First-principles data

With DFT (r2SCAN), we obtain for GaTaCo<sub>2</sub> (space group Fm-3m) a real permittivity ε′ at 633 nm of 24 and an optical dielectric constant (imaginary part, 633 nm) of 11.